First-principles data

1. Na2TlPO4 in I-42m, No. 121: PBEsol mean electron mass 0.66 electron masses
2. RbSrTlCl6 in P312, No. 149: r2SCAN mean electron mass 1.11 electron masses
3. MgAgBr3 in R-3, No. 148: mTASK mean electron mass 0.64 electron masses
4. CaYAgS3 in C2/m: r2SCAN mean electron mass 0.44 electron masses
5. LaY2Tl3S3TeSe2 in Cm, No. 8: r2SCAN (remark: doubtful) mean electron mass 1.78 electron masses
6. BaCuBiTe3 in P21/m, No. 11: PBEsol mean electron mass 0.21 electron masses
7. MgTlSbCl6 in P312: mBJ mean electron mass 1.64 electron masses
8. FrRb3I4 in Cmmm, No. 65: r²SCAN+D3(BJ)-ATM mean electron mass 0.34 electron masses
9. AgBiSTe in R3m: LMBJ (remark: doubtful) mean electron mass 0.22 electron masses
10. B7N5P2 in I-4m2, No. 119: PBEsol mean electron mass 0.81 electron masses
11. Cu2CaGeS2Te2 in Fmm2, No. 42: HISS mean electron mass 0.52 electron masses
12. RbSnP in R3m, No. 160: r2SCAN mean electron mass 0.15 electron masses